DFT results

GaSe/MoTeS heterobilayer by HSE06 with r²SCAN's spin-orbit shift -> computed band gap Eg of MoTeS 1.490 eV, computed band gap Eg of GaSe 2.983 eV
MgPSe3/BiOBr heterobilayer by HSE06 with r²SCAN's spin-orbit shift -> computed band gap Eg of BiOBr 3.083 eV, computed band gap Eg of MgPSe3 3.039 eV
WSi2N4/MoxW1−xS2 (x = 0.25) heterobilayer by HSE06 with r²SCAN's spin-orbit shift -> computed band gap Eg of Mo0.25W0.75S2 2.048 eV, computed band gap Eg of WSi2N4 2.730 eV
GaTe/HfNCl heterobilayer by HSE06 with r²SCAN's spin-orbit shift -> computed band gap Eg of HfNCl 3.373 eV, computed band gap Eg of GaTe 2.105 eV
MoS2 on MoO3 by HSE06 with r²SCAN's spin-orbit shift (remark: unreliable, as it has next to no gap) -> computed band gap Eg of MoO3 3.037 eV, computed band gap Eg of MoS2 2.074 eV
MoTeSe/HfS2 heterobilayer by HSE06 with r²SCAN's spin-orbit shift -> computed band gap Eg of HfS2 2.007 eV, computed band gap Eg of MoTeSe 1.592 eV
MoTeS/MoSe2 heterobilayer by HSE06 with r²SCAN's spin-orbit shift -> computed band gap Eg of MoSe2 1.795 eV, computed band gap Eg of MoTeS 1.490 eV
In2Se3-oct/phosphorene heterobilayer by HSE06 with r²SCAN's spin-orbit shift (remark: unreliable, as it has next to no gap) -> computed band gap Eg of phosphorene 1.554 eV, computed band gap Eg of In2Se3-oct 1.504 eV